Computed values

[PET-OMAD-S (machine-learned potential)] Cu2In3Ga3P4S4 (I222): ΔE_f = -0.42 eV atom⁻¹
[PBEsol+D3] InSbSe (Pm, No. 6) (remark: doubtful: it includes the strain energy of another functional's geometry): ΔE_f = -0.27 eV atom⁻¹
[r2SCAN+SOC] RhTi2C (R-3m, No. 166) (remark: doubtful: it includes the strain energy of another functional's geometry): ΔE_f = -0.84 eV atom⁻¹
[MACE-MPA-0 (machine-learned potential)] Sn3As2S6 (P-3, No. 147): ΔE_f = -0.25 eV atom⁻¹
[PET-OMat-S (machine-learned potential)] GaNi2V (I4/mmm, No. 139) (remark: doubtful: it relaxed to a cell whose proportions differ from the given one's by over 8%): ΔE_f = -0.28 eV atom⁻¹
[r2SCAN] InScN2 (Pmc2_1, No. 26): ΔE_f = -1.02 eV atom⁻¹
[WC] Au5YLa4 (P4/mmm, No. 123) (remark: doubtful: it includes the strain energy of another functional's geometry): ΔE_f = -0.75 eV atom⁻¹
[PET-OMAD-S (machine-learned potential)] Mo5W3 (Pmm2, No. 25): ΔE_f = 0.00 eV atom⁻¹
[r2SCAN] In5Sb2PS3 (Pmm2): ΔE_f = -0.42 eV atom⁻¹
[PET-OMAD-S (machine-learned potential)] Cd2Si2AsP3 (C2, No. 5): ΔE_f = -0.18 eV atom⁻¹
[LDA] PtBa6As2 (C2/m, No. 12) (remark: doubtful: it includes the strain energy of another functional's geometry): ΔE_f = -0.72 eV atom⁻¹
[LDA] Tl2ZrBr6 (R-3) (remark: doubtful: it includes the strain energy of another functional's geometry): ΔE_f = -1.41 eV atom⁻¹
[BEEF-vdW] Ge4C (C2/m, No. 12) (remark: doubtful: it includes the strain energy of another functional's geometry): ΔE_f = 0.40 eV atom⁻¹
[revTPSS] Ni3Si4 (C2/m) (remark: doubtful: it includes the strain energy of another functional's geometry): ΔE_f = -0.48 eV atom⁻¹
[LDA] Ru5V3 (Pbam, No. 55) (remark: doubtful: it includes the strain energy of another functional's geometry): ΔE_f = -0.18 eV atom⁻¹
[r2SCAN] LuYLa2O6 (R3, No. 146): ΔE_f = -3.78 eV atom⁻¹